Simulation summary

## Ge, ruthenium substitutional, at the measured lattice, charge -1, spin 1/2, about C3v symmetry, nucleus: Ge with 4 Ge at 2.44 to 2.45 Å, 8.08 Å from the atom with the most spin, mean of 3 alike
HSE06 hybrid DFT results
remark: sensitive to the k-mesh
net unpaired spin inside the atomic Voronoi polyhedron: 0.008 electrons
s-orbital spin population in the atom's PAW sphere: 0.003 electrons
p-projected spin magnetization within the atom's PAW sphere: 0.002 electrons

## hafnon (HfSiO4), aluminum substitutional on silicon neighboring a titanium substitutional on hafnium, charge 0, spin 1/2, about Cs symmetry, nucleus: Al with 4 O at 1.70 to 1.83 Å, part of the defect, 1.83 Å from the atom with the most spin
PBEsol on HSE06 geometries results
net unpaired spin inside the atomic Voronoi polyhedron: -0.005 electrons

## monoclinic HfO2, tin substitutional on hafnium neighboring a tantalum substitutional on hafnium, charge 0, spin 1/2, about C1 symmetry, nucleus: Hf with 7 O at 2.05 to 2.24 Å, 3.96 Å from the atom with the most spin
HSE06 hybrid DFT results
remark: this charge is never the stable one
net unpaired spin inside the atomic Voronoi polyhedron: 0.006 electrons
integrated d spin density inside the atomic PAW sphere: 0.005 electrons

## wurtzite AlN in P63mc, C on N's site next to Ti on Al's site, charge -1, spin 1/2, about Cs symmetry, nucleus: Ti with 1 C at 1.93 Å and 3 N at 2.02 to 2.10 Å, part of the defect and with the most spin
PBEsol on HSE06 geometries results
net unpaired spin inside the atomic Voronoi polyhedron: 0.741 electrons

## cassiterite (SnO2), mercury substitutional on tin, charge +1, spin 1/2, about C2h symmetry, nucleus: Sn with 6 O at 2.04 to 2.13 Å, 3.88 Å from the atom with the most spin, mean of 2 alike
DD-PBE0 on HSE06 geometries results
net unpaired spin inside the atomic Voronoi polyhedron: 0.000 electrons

## GaAs, interstitial iron, charge +1, spin 3/2, about C3v symmetry, nucleus: Ga with 4 As at 2.45 to 2.47 Å, 4.75 Å from the atom with the most spin, mean of 3 alike
DD-PBE0 on HSE06 geometries results
net unpaired spin inside the atomic Voronoi polyhedron: 0.007 electrons

## InP, sulfur substitutional on phosphorus neighboring a vacant phosphorus site, charge +1, spin 1/2, about C1 symmetry, nucleus: In with 2 P at 2.63 to 2.71 Å and 2 In at 3.22 to 3.23 Å, 3.22 Å from the atom with the most spin
r²SCAN on HSE06 geometries results
remark: this charge is never the stable one
net unpaired spin inside the atomic Voronoi polyhedron: 0.141 electrons

## cubic diamond (C), nickel substitutional, charge -2, spin 1, about C3v symmetry, nucleus: C with 4 C at 1.54 to 1.55 Å, 2.96 Å from the atom with the most spin, mean of 3 alike
r²SCAN on HSE06 geometries results
net unpaired spin inside the atomic Voronoi polyhedron: 0.010 electrons

## alpha-Al2O3 in R-3c, lanthanum substitutional on aluminum neighboring a lanthanum substitutional on aluminum, charge -1, spin 1/2, about C1 symmetry, nucleus: La with 10 O at 2.18 to 3.04 Å, part of the defect and with the most spin
PBEsol on HSE06 geometries results
net unpaired spin inside the atomic Voronoi polyhedron: 0.235 electrons

## ZnO, silver substitutional on zinc neighboring a sodium substitutional on zinc, charge 0, spin 1, about Cs symmetry, nucleus: Zn with 4 O at 1.95 to 1.96 Å, 3.35 Å from the atom with the most spin, mean of 2 alike
DD-PBE0 on HSE06 geometries results
net unpaired spin inside the atomic Voronoi polyhedron: 0.006 electrons

## hexagonal GeO2, aluminum substitutional on germanium neighboring a phosphorus substitutional on germanium, charge +1, spin 1/2, about C1 symmetry, nucleus: Al with 4 O at 1.69 to 1.85 Å, part of the defect, 1.85 Å from the atom with the most spin
PBEsol on HSE06 geometries results
remark: HSE06, which gave the structure, may spread the hole too far
net unpaired spin inside the atomic Voronoi polyhedron: -0.010 electrons

## HfZrO4 in Pc, Ga on Hf's site next to Ga on Hf's site, polar orthorhombic phase, Hf and Zr in alternate (001) planes, charge -1, spin 1/2, about C1 symmetry, nucleus: Hf with 7 O at 2.04 to 2.31 Å, 3.6 Å from the atom with the most spin
PBEsol on HSE06 geometries results
remark: this charge is never the stable one
net unpaired spin inside the atomic Voronoi polyhedron: 0.001 electrons